DFT results

Q: What does TASK give for interstitial Ga near the interface of amorphous Al2O3 on amorphous InGa3Zn2O8 (5.2 Å into the amorphous Al2O3 from interface 2, bonded to 4 O at charge +3, bonded to 1 O at charge +1) (remark: one site in one model; the same calculation in HSE06 missed its lab check)?
A: The thermodynamic charge-state transition energy (+3/+1) measured from the valence band top of amorphous InGa$_{3}$Zn$_{2}$O$_{8}$ is 2.65 eV.

Q: What does TASK give for N_O near the a-HfO$_{2}$/a-InGa$_{3}$Zn$_{2}$O$_{8}$ interface (site in the amorphous InGa$_{3}$Zn$_{2}$O$_{8}$ film, 1.5 Å off interface 1, bonds to 2 gallium and 1 hafnium) (remark: one site in one model; a metastable level in HSE06; the glass itself may hold the carrier; a nearby site is lower; a lower state of another sort isn't counted; includes a wider rearrangement of the stack; not converged with the cell's size; an unsure charge correction; the same calculation in HSE06 missed its lab check)?
A: The thermodynamic charge-state transition energy (+3/+2) measured from the valence band top of amorphous InGa$_{3}$Zn$_{2}$O$_{8}$ is 2.55 eV.